DFT results

crystal; symmetry; system; theory; remark; result
In2Sc2BN5; R3m; -; DD-r2SCANH; -; calculated direct gap E_g,dir 2.390 eV
Zn2CdMg3S6; Cm; -; DFT-HSE06; -; calculated direct gap E_g,dir 3.614 eV
BiIn2; Fm-3m; -; PET-OMat-S (machine-learned potential); without LO-TO splitting; highest phonon wavenumber at q = 0 (without LO–TO splitting) 93 cm^-1
Pt6GeSi2; Cmmm; -; AM05; -; average DOS within approximately ±0.4 eV of the Fermi level 0.273 states/eV per atom
NbAlF3; Pm-3m; -; r2SCAN-L; -; average DOS within approximately ±0.2 eV of the Fermi level 1.355 states/eV per atom
Bi2Ba2Se7; Imma; -; MACE-MPA-0 (machine-learned potential); without LO-TO splitting; highest phonon wavenumber at q = 0 (without LO–TO splitting) 163 cm^-1
Zr2AgAuHg4; Amm2; -; AM05; -; average DOS within approximately ±0.2 eV of the Fermi level 0.567 states/eV per atom
YbPt5; Cm; -; DFT-HSE06; -; average DOS within approximately ±0.2 eV of the Fermi level 0.818 states/eV per atom
C10H16N4O4; P21/c; pressurized to 1 GPa; DSH; -; calculated energy gap 6.99 eV
GeBiSbSe4; Cm; -; r2SCAN+rVV10; -; energy relative to the Pm ordering with 67% unlike pairs 2.346 meV/atom
NiCr5Te8; P2/m; -; DFT-r2SCAN; -; "mass density 6.507 g/cm3; mean nearest-neighbor separation 2.737 Å; length of lattice vector a 6.966 Å; b-axis lattice constant 4.010 Å; cell parameter along the c axis 12.24 Å; cell angle beta (conventional cell) 90.88 °"
AgCdGaTe2Se; Cc; +1.5% biaxial strain in the (100) plane; DFT-HSE06; -; "length of lattice vector a 7.662 Å; b-axis lattice constant 13.29 Å; cell parameter along the c axis 7.815 Å; mass density 5.597 g/cm3; mean nearest-neighbor separation 2.593 Å; min. Cd–1NN distance 2.704 Å"
ordered AgAlS1.5Te0.5; C2; ε_[001] = +0.8%, uniaxial; DFT-r2SCAN; -; calculated energy gap 2.06 eV
Pb3TaHf2O9; P-3m1; -; DFT-r2SCAN; -; heat of formation -2.63 eV per atom
AuCu5Co4Hf6; Amm2; ε_[001] = -2.4%, uniaxial; DFT-r2SCAN; -; "average DOS within approximately ±0.4 eV of the Fermi level 0.704 states/eV per atom; strain energy E_s 4.038 meV/atom; axial stress under uniaxial loading (tensile positive) -3.266 GPa"
Zr6NO; R-3; -; DFT-PBEsol; -; cell volume per atom 17.6 A^3/atom